With PET-OMAD-S (machine-learned potential), we obtain for RuAl2 (#63) an atomic volume of 13.6 Å^3/atom.

With GGA-PBEsol, we obtain for RbKS (#62) a formation energy from the elements of -1.07 eV atom⁻¹.